According to r2SCAN meta-GGA, In3O3N (R3m) has a cell volume per atom of 14.0 Å^3/atom.

At the r2SCAN meta-GGA level, the (100) facet of ScZr3Ru4 (Im-3m) shows a γ_surf of 2.49 J/m^2.

At the HSE06 hybrid DFT level, NbSbO4 (Pna2_1) shows a theoretical smallest direct band-gap energy Eg,dir of 3.83 eV. In experiments on it, the band gap is 3.12 eV (powder).

According to r2SCAN meta-GGA, ZnGa2GeN4 (Pmn2_1) (temperature: 300, grain: 20) has a lattice contribution to the thermal conductivity at 300 K, maximized over direction (Boltzmann equation, r2SCAN functional) of 94.22 W/m-K, a lattice contribution to the thermal conductivity at 300 K (directional average, single isotope per element, r2SCAN + BTE) of 99.55 W/m-K, a 4-phonon to total scattering rate ratio for heat-carrying modes (phonon BTE, r2SCAN, 300 K) of 3.7 %, a Λ50 at 300 K (phonon BTE, r2SCAN) of 601.5 nm, a κph,a (300 K, r2SCAN BTE) of 88.86 W/m-K and a lattice thermal conductivity along the b axis at 300 K (BTE, r2SCAN) of 90.56 W/m-K.

According to r2SCAN meta-GGA, CrZr6I12 (R-3) has a magnetization M of 0.00 μB per atom.

According to time-dependent r2SCAN, Tc4Os4CN (P3m1) has a main peak position of the TDDFT energy-loss function of 30.5 eV.

At the strained cells' stresses (r2SCAN) level, Ti3Co2Cu2Sb4 (P-4m2) (temperature: 300, bands: hse06, carriers: electrons, doping: 19) shows an AMSET input longitudinal modulus of 201 GPa.

According to r2SCAN meta-GGA, the (102) facet of Fe5RuBe4Si6 (I4/mmm) (spin polarisation off) has a work function Φ of 4.72 eV.

According to rev-vdW-DF2, Po2Te (P-3m1) has a heat of formation of -0.01 eV/atom.

At the r2SCAN meta-GGA level, the (11-22) facet of Ca3Mg6Ge2Si3 (P6_3/m) (remark: may be polar) shows a γ_surf of 0.95 J/m^2.

At the HSE06 hybrid DFT level, Tm3YO6 (Ia-3) shows a density of 8.08 g/cm³ and a formation energy with respect to competing phases of 1 meV atom⁻¹.

At the r2SCAN meta-GGA level, K4Ag2InAlAs4 (C2/m) shows an incompressibility of 30 GPa.

According to r2SCAN meta-GGA, Pt2Ga3Ge (Pnma) has an Ep,mid/Ep,max of the three principal plasma energies of 0.95, a solar absorption efficiency of a flat surface of 28 %, a T_vis (daylight, 10 nm thick film) of 38 %, a plasmonic figure of merit −ε′/ε″ at 800 nm of 1.53, a reflectance R at λ = 800 nm of 81 % and a difference in reflectivity between polarization directions at a wavelength of 800 nm of 1 points.

At the AMSET without the carriers' screening of phonons (r2SCAN's bands fitted to HSE06's, with spin-orbit coupling) level, half-Heusler ThRhSb (temperature: 900, bands: hse06, carriers: holes, doping: 19) shows a S (AMSET, p = 10¹⁹ cm⁻³, T = 900 K) of 495 μV K⁻¹, an AMSET power factor S²σ at optimal hole doping at 900 K of 71.3 μW/(cm K²), a p-type PF_max (AMSET, best axis, 900 K) of 71.3 μW/(cm K²), a thermoelectric power factor (PF) anisotropy ratio, best/worst axis, with hole doping optimized for the best axis (AMSET, T = 900 K) of 1.0 and a figure of merit zT at 900 K and optimal hole doping, using an assumed value of κl of 1.96.

At the HSEsol level, pyrite-type magnesium ditelluride shows a theoretical smallest direct band-gap energy Eg,dir of 1.81 eV, a theoretical band gap with SOC of 1.71 eV, a density of 5.43 g/cm³ and a formation energy with respect to competing phases of -45 meV atom⁻¹.

At the DFT (PBEsol) level, Ti2W3Mo5Re4 (P4/mmm) shows a smallest principal plasma frequency of 3.83 eV, a highest Drude plasma frequency along any direction of 5.29 eV, an a-axis plasma energy ħω_p of 5.29 eV, an unscreened plasma frequency along b of 5.29 eV, a plasma frequency for light polarized along c of 3.83 eV and an rms electron velocity at the Fermi level of 4.60 10⁵ m/s.

According to HSEsol, ReOsGaAl2Si (C2) has a theoretical energy band gap of 1.40 eV.

At the r2SCAN+D4 level, Ge4Se3S (P-1) shows a shear modulus of elasticity of 20 GPa and a Young modulus of 48 GPa.

According to r2SCAN+rVV10, AuIn5Te8 (P-42m) has a density of 6.12 g/cm³, a formation energy with respect to competing phases of 3 meV atom⁻¹ and a cohesive energy per atom of 3.00 eV/atom.

At the r2SCAN+rVV10 level, the (001) facet of vanadium pentoxide (C2) shows a γ_surf of 0.52 J/m^2.

According to r2SCAN meta-GGA, MgNb6O16 (P1) (temperature: 300) has a lattice contribution to the thermal conductivity at 300 K, maximized over direction (Boltzmann equation, r2SCAN functional) of 5.43 W/m-K, a lattice contribution to the thermal conductivity at 300 K (directional average, single isotope per element, r2SCAN + BTE) of 4.29 W/m-K, a 4-phonon to total scattering rate ratio for heat-carrying modes (phonon BTE, r2SCAN, 300 K) of 4.5 %, a Λ50 at 300 K (phonon BTE, r2SCAN) of 23.8 nm, a κph,a (300 K, r2SCAN BTE) of 5.08 W/m-K and a lattice thermal conductivity along the b axis at 300 K (BTE, r2SCAN) of 4.60 W/m-K.

According to r2SCAN meta-GGA, the (010) surface of Ti3BeB4C (Amm2) has a γ_surf of 3.24 J/m^2.

According to r2SCAN meta-GGA, ZnAl2Ge (P4/mmm) has a density of 4.90 g/cm³, a formation energy with respect to competing phases of 189 meV atom⁻¹, a cohesive energy per atom of 2.94 eV/atom and a total DOS at the Fermi energy of 0.35 per eV per atom.

According to Boltzmann equation in PET-MAD, on a structure that the potential relaxed and DFT didn't, calcium gallate (Pnma) (temperature: 300) has a MLIP-BTE fraction of phonon thermal conductivity arising from intermode tunneling at 300 K of 10.00 %, a proportion of heat-carrying phonon scattering due to 4-phonon interactions at 300 K (Peierls-Boltzmann equation, machine-learning force field) of 3.0 %, a thermal-conductivity-weighted median phonon mean free path at 300 K from the BTE with a machine-learning interatomic potential of 19.5 nm, a κph(300 K) along a from Boltzmann transport with a machine-learned force field of 6.57 W/m-K, a MLIP-BTE κl ∥ b at 300 K of 10.83 W/m-K and a lattice thermal conductivity along the c axis at 300 K (BTE, MLIP) of 5.24 W/m-K.